Simulation summary

With HSE06 ΔSCF on r2SCAN+rVV10 geometries, we obtain for an Al atom (bonded to 2 C, and to F of the surface) of intact adsorbed AlMe3 on non-crystalline Al2O3 carrying 7.2 fluorine atoms per nm² of surface (adsorbed at a surface density of 0.90 × 10¹⁴ per cm²) (remark: its lab check passed, but had no case like this; one small patch, and a learned potential made the glass; the surface is metastable, as it has a lower form; partly dissociated, with a bond stretched by over 18%; its calibration, in a metal, may not carry over; at best metastable, as a reacted form is lower; a bond of the surface opens) an E_B(Al 2p3/2) (adsorbate-free surface E_vac = 0, calibrated to one experimental line) of 80.69 eV.